First-principles data

With r²SCAN+rVV10//rev-vdW-DF2, we obtain for the reaction TiCl* + H* → Ti* + HCl* on Si-terminated C54-TiSi2(111) (remark: this method puts whole depositions too far uphill) a reaction energy E_rxn, non-interacting separate adsorbates of 2.22 eV.
Calculations on a rutile TiO2 supercell (8 formula units) containing 1 oxygen vacancy and 2 Sc substituting for Ti (lowest arrangement found, (001) film at 0% biaxial strain, space group Imm2, the ideal rutile cell's axes a ≤ b) with PBEsol (remark: not checked against measurements) yield a unit-cell dimension a of 4.650 angstrom, a lattice parameter b of 4.650 angstrom, a unit-cell dimension c of 3.045 angstrom, a cell volume per formula unit of 32.85 Å^3 and a max. cell-angle deviation from 90° of 3.8 deg.
Calculations on MoF6 adsorbed on a full inhibitor layer of (dimethylamino)trimethylsilane (bound by SiMe3(NMe2) + H* → SiC3H9* + C2H7N; 2.7 per nm²), less one molecule per cell, on amorphous Al2O3 surface with an OH density of 7.2 nm⁻² (1.11 nm² cell) with r²SCAN+rVV10 (remark: not checked against measurements; one patch of a glass that a learned potential made; the slab has a lower form) yield a molecular adsorption energy (negative if bound) of -1.03 eV.
With r²SCAN+rVV10, we obtain for Zn-doped tetragonal (P42/nmc) Hf0.5Zr0.5O2 with Zn on 9.38% of cation sites and compensating vacancies on 4.69% of O sites (stress-free, one quasi-random Zr15Hf14Zn3O61 cell) (remark: this method missed its lab check; the tetragonal cell is distorted, and is tetragonal only on average) an energy relative to the polar orthorhombic Pca2_1 phase of -37.4 meV per formula unit.
Calculations on a shorted capacitor of wurtzite Al0.67Sc0.33N (0001) between Al(111) electrodes (8 cation planes thick, ordered alloy with zigzag chains of the rarer cation, fcc Al strained to fit the film, abrupt single-domain model, with 1 N added for each outermost cation at its top interface, polarized toward the top interface) with r²SCAN+rVV10 (remark: not checked against measurements; an electrode reconstructed; a band edge is near the Fermi level in r2SCAN+rVV10, so carriers may spill into the film; an electrode reconstructed in the reference capacitor) yield an electron barrier shift ΔΦe at the upper interface (nonstoichiometric minus stoichiometric) of -1.10 eV.
With RPBE//r²SCAN+rVV10, we obtain for the etch step (*Ge)2(*SiCl)SiCl + HCl(g) → (*Ge)(*SiCl)SiCl2 + *GeH (HCl breaking the Si-Ge back bond; Ge in place of two of the site's Si neighbours) on Si(100)-(2×1), with one Cl on each dimer atom (1.18 nm² cell) (remark: r2SCAN+rVV10 missed its lab check on barriers) an activation barrier relative to the adsorbed reactants of 2.23 eV, an energy of the transition state with respect to the infinitely separated reactants of 2.30 eV, a ΔE‡_rev of 1.25 eV and an overall barrier height (largest energy of any state relative to any preceding state) of 2.30 eV.
Calculations on SiMe3(OMe) adsorbed on a free monolayer of MoS2 (coverage 0.72 per nm², intact) with r²SCAN+rVV10 yield a net atoms-in-molecules (Bader) charge on the adsorbate of -0.01 e and a vacuum level shift ΔE_vac due to adsorption of -0.25 eV.
Calculations on H at the coincidence interface of Cu(111) with Si-terminated 3C-SiC(111) (one solute atom per 0.72 nm², matched at 13:9 surface cells, rotated by 13.9°, SiC strained by -1.4% and -1.4%) with PBEsol (remark: the same calculation in r2SCAN missed its lab check; an idealized interface, with no sites tried inside the SiC; the conductor would break within itself first; includes a transfer of charge that parted faces wouldn't have) yield a Rice-Wang strengthening energy per solute atom (positive = strengthening, negative = embrittling), solute remaining on the SiC surface of -1.67 eV.
With r2SCAN, we obtain for an O atom (bonded to 2 Ga and 1 Zn; 2.76 Å from the defect) at an O vacancy holding one H (charge -1; as H on metal; the missing O was bonded to 2 Ga and 1 Zn; nearest metals Ga at 1.9 Å, Zn at 2.5 Å, Ga at 2.9 Å, Ga at 3.1 Å and In at 3.6 Å) in amorphous-phase InGaZnO4 (remark: such values missed their lab check; a learned potential made the glass; metals trap two of the electrons, and in HSE06 such forms are almost never as stable as charge +1; includes a lasting rearrangement of the glass) a ¹⁷O NMR quadrupolar coupling parameter C_Q of 5.49 MHz and an asymmetry ηQ of the quadrupole coupling tensor of 0.07.
Calculations on HF-mediated Si–N bond cleavage in the SiF3-NHSi(OH)3 cluster model of SiN_x in water (3 further explicit waters, etchant at 1 mol/L, associative path) with PBE0-D3(BJ)/SMD//B3LYP-D4 (remark: this method missed its lab check; ωB97M-V's Si-N barriers are far below those from measured etch rates) yield a ΔG‡ at 25 °C (maximum rise in G from the reactants or any prior minimum) of 28.1 kJ mol⁻¹ and a log10 of the reaction rate per bond in 1/s from the Eyring equation at 25 °C with 1 M etchant of 7.9.
Calculations on the gas-phase reaction SbH2(NHtBu) → SbH2 + NHtBu with PBE0-D3(BJ) yield an initial-state Sb-N bond length for the ligand that is lost of 2.027 angstrom, a Σ(Wiberg-Mayer bond orders) to the leaving ligand of 0.91, a relaxed force constant of the cleaved bond, before cleavage of 251 N/m, a net Bader charge on the leaving group in the reactant of -0.50 e and an electronic dissociation energy with fragments kept at their geometries in the reactant of 242 kJ mol⁻¹.
Calculations on wurtzite AlN with Mg on 12.5% of the cation sites and Ge on 12.5% of the cation sites (stress-free, one quasi-random Al36Mg6Ge6N48 cell) with PBEsol (remark: the same calculation in r2SCAN+rVV10 missed its lab check) yield a piezoelectric coupling coefficient kt^2 of 6.9 %.
Calculations on Si–F bond cleavage in Si(OH)2F-F by H2O in aqueous solution (3 further explicit waters, in pure water, an alternative to the lowest path found, associative path) with ωB97M-V/C-PCM//B3LYP-D4 (remark: this method missed its lab check) yield a ΔG‡ at 25 °C (maximum rise in G from the reactants or any prior minimum) of 60.8 kJ mol⁻¹.
Calculations on PF3 on N-precovered Mo(110) (4.6 N/nm²) (1.75 nm² cell) with rev-vdW-DF2 (remark: this method missed its lab check on clean surfaces; the search may have missed a lower arrangement of the layer) yield an adsorption energy (negative values indicate binding) of -1.59 eV.
Calculations on TiF4 adsorbate on TiN(111) capped with a saturated NH layer in place of the next N layer (coverage 1.08 per nm², intact) with r²SCAN+rVV10 (remark: an idealized termination) yield a shortest interfacial Ti-H bond, adsorbate Ti to substrate H of 2.15 angstrom, a shortest interfacial Ti-N bond, adsorbate Ti to substrate N of 1.97 angstrom, a shortest N-H···F hydrogen bond length, from surface H to acceptor F of 1.99 angstrom and a largest change in Ti-F bond length on adsorption of 0.100 angstrom.
Calculations on an O atom (bonded to 3 In and 1 Ga at 1.88 to 2.33 Å) in amorphous In-Ga oxide (In:Ga = 1:1) (defect-free, quenched sample 1) with HSE06 on r²SCAN geometries (remark: such values missed their lab check; a learned potential made the glass) yield a ¹⁷O NMR quadrupolar coupling parameter C_Q of -2.40 MHz.
With HSE06, we obtain for interstitial F in 1T-HfS2 (P-3m1) a distance between F and its nearest neighbor Hf in the +1 charge state of 2.09 angstrom and a distance between F and its nearest neighbor Hf in the -1 charge state of 2.16 angstrom.
Calculations on the Ne–Te pair (neutral atoms, isolated) (lowest electronic state found, head-on collision, by centre-of-mass energy) with scalar-relativistic LDA (remark: not checked against measurements) yield a turning-point distance for a collision energy of 1 eV of 2.157 angstrom, a turning-point distance for a collision energy of 3 eV of 1.776 angstrom, a turning-point distance for a collision energy of 10 eV of 1.471 angstrom, a turning-point distance for a collision energy of 30 eV of 1.224 angstrom, a turning-point distance for a collision energy of 100 eV of 0.970 angstrom and a turning-point distance for a collision energy of 300 eV of 0.735 angstrom.
Calculations on the CH3NC(CH3)N–ScSi(010) adsorption system (scandium/silicon surface termination, Miller indices in the c < a < b setting) with rev-vdW-DF2 (remark: this method missed its lab check; the program warned about an electronic state) yield a formation energy w.r.t. CH4(g) + NH3(g) + H2(g) of 1.65 eV.
Calculations on V_N–V_Ga in wurtzite gallium nitride (charge -1, spin 1/2, about C1 symmetry, nucleus: Ga with 4 N at 1.92 to 1.96 Å, 1.92 Å from the atom with the most spin, the higher in isotropic coupling's size of 2 such) with DD-PBE0 on HSE06 geometries (remark: the isotropic part lacks core polarization) yield a ⁶⁹Ga isotropic hyperfine coupling of -96.3 MHz and a Ga-69 dipolar hyperfine constant A_dip (A∥ = A_iso + 2A_dip) of 0.98 MHz.
With r²SCAN with a full core hole, we obtain for an O atom (neighbours Ga at 1.86 Å (which has 4 O), Ga at 1.91 Å (4 O), In at 2.14 Å (5 O)) in amorphous In-Ga-Zn-O (In:Ga:Zn = 1:2:1) (defect-free, quenched sample 4, 1 eV broadening, energy scale calibrated to ZnO's measured peak) (remark: such values missed their lab check; a learned potential made the glass) an E_onset (O K-edge, σ = 0.25 Mb) of 532.41 eV, an O K-edge XAS centroid (528–548 eV) of 538.53 eV, an O K-edge XAS peak position (1st of 4 peaks) of 534.0 eV, an energy of the 2nd of 4 maxima in the oxygen K-edge X-ray absorption spectrum of 537.0 eV, a hν at O K-edge XAS peak 3 of 4 of 539.5 eV and an energy of the 4th of 4 peaks in the oxygen K-edge X-ray absorption spectrum of 545.8 eV.
Calculations on one HCl molecule in amorphous SiO2 with one OH group to six Si (modelled as Si36O75H6) with transition-state theory on r²SCAN on r²SCAN+rVV10 geometries (remark: not checked against measurements; the glass is a bond-switching model; uncertain by an order of magnitude or more; a real film may be far more permeable; in some cells the top is approximate, as no saddle converged, or a lower path may be missing) yield a log10 P (P in mol m⁻¹ s⁻¹ Pa⁻¹, dilute gas, 200 °C, median of 5 cells) of -26.4 and a log10 P (P in mol m⁻¹ s⁻¹ Pa⁻¹, dilute gas, 400 °C, median of 5 cells) of -23.0.
With HSE06, we obtain for the point defect O_i in rhombohedral aluminium fluoride (remark: the guest may have taken a host atom's site) a distance between O and its nearest neighbor Al in the -2 charge state of 1.68 angstrom.
With r2SCAN, we obtain for an O atom (bonded to 3 In; 3.54 Å from the defect) at interstitial H (charge -1; as a hydroxyl; nearest metals In at 2.6 Å, In at 2.6 Å, In at 2.8 Å, In at 2.9 Å and In at 3.0 Å) in amorphous In-Ga-Zn-O (In:Ga:Zn = 10:1:1) (remark: such values missed their lab check; a learned potential made the glass; it may ionize in a larger cell; metals trap two of the electrons, and in HSE06 such forms are almost never as stable as charge +1; includes a lasting rearrangement of the glass) a ¹⁷O NMR quadrupolar coupling parameter C_Q of 1.59 MHz and an asymmetry ηQ of the quadrupole coupling tensor of 0.69.
Calculations on Ni solute in tantalum carbide (Fm-3m) (rich limits set by the pure elements or spontaneous vacancies, ignoring other compounds) with r2SCAN (remark: this method missed its lab check) yield an equilibrium activation energy Q for diffusion via C vacancies in the Ta-rich limit, measured from its lowest-energy site of 2.66 eV and an equilibrium Ea for C-vacancy-assisted diffusion from the ground-state site, C-rich of 3.76 eV.
Calculations on a struck Ge lattice atom in SiGe (F-43m) (bonded to 4 Si, 144-atom cell at 0 K, kicked about 3° off [111], 68° from pointing at a bonded neighbour, on a line that passes 2.1 Å from the Si atom 4.1 Å ahead, one trajectory after a recoil of 13.1 eV) with RPBE on r²SCAN geometries (remark: not checked against measurements) yield a maximum potential energy along the trajectory relative to the perfect crystal of 8.71 eV.
With r²SCAN+rVV10, we obtain for 6-atom Bi nucleus on a W(110) substrate (lowest flat-lying form) a shortest Bi-Bi distance in the cluster of 3.34 angstrom, a distance to the nearest surface W atom of 2.79 angstrom, an overall charge state of the cluster from Bader charge analysis of -0.84 e, a ms of the cluster (Hirshfeld, net) of 0.0 μ_B and an E_adh (vs. isolated cluster at its as-adsorbed geometry, positive if bound) of 21.34 eV.
Calculations on polar orthorhombic HfO2 (Pca2₁) with N on 9.38% of anion sites, charge-compensated by vacancies on 4.69% of O sites (stress-free, Hf32O55N6 cell) with r²SCAN+rVV10 (remark: not checked against measurements) yield a BH of 231 GPa and a polycrystalline shear modulus in the Hill approximation of 103 GPa.
Calculations on an O atom (in C2H3O2; bonded to C, and to 2 Hf of the surface) of reacted acetic acid (split into C2H3O2 (on Hf) and H (on N)) on aminated (001)-oriented monoclinic HfO2 with surface densities of 3.8 nm⁻² for bridging NH2 and 3.8 nm⁻² for bridging OH (coverage 0.95 per nm²) with PBEsol ΔSCF on r²SCAN+rVV10 geometries (remark: its lab check passed, but had no case like this; the surface is metastable, as it has a lower form; other products may be lower) yield an O 1s binding energy (referenced to the vacuum level of the adsorbate-free surface, calibrated to one measured line) of 536.48 eV and an O 1s binding energy shift relative to the substrate peak of 1.66 eV.
Calculations on the electron-induced cleavage of a free Ru(CO)(PH3) molecule into neutral Ru(PH3), the CO⁺ fragment ion and 2 outgoing electrons with PBE0-D3(BJ)//ωB97X-D3(BJ) (remark: not checked against measurements; a ground state's spin is unsure; a species has a lower, rearranged form) yield a thermochemical threshold at 0 K of 16.36 eV.
With transition-state theory on r²SCAN+rVV10 with PBEsol's prefactor, we obtain for an isolated Mo adatom on Rh(111) (remark: this method missed its lab check on barriers; the slab's magnetism may be an artefact) a surface-diffusion hop rate per path, lowest-barrier direction, 25 °C of 150000 s⁻¹, a surface-diffusion hop rate per path, lowest-barrier direction, 100 °C of 4.4e+06 s⁻¹, a surface-diffusion hop rate per path, lowest-barrier direction, 250 °C of 2.2e+08 s⁻¹ and a surface-diffusion hop rate per path, lowest-barrier direction, 400 °C of 1.9e+09 s⁻¹.
Calculations on the gas-phase oxidative-addition pathway from RhCl(CO) + SiH2Cl2 to Rh(SiH2Cl)Cl2(CO) with ωB97M-V//ωB97X-D3(BJ) yield a singlet-path transmission coefficient κ (Eckart tunneling, highest TS, 100 °C) of 1, a singlet-path transmission coefficient κ (Eckart tunneling, highest TS, 200 °C) of 1, a singlet-path transmission coefficient κ (Eckart tunneling, highest TS, 300 °C) of 1 and a singlet-path transmission coefficient κ (Eckart tunneling, highest TS, 400 °C) of 1.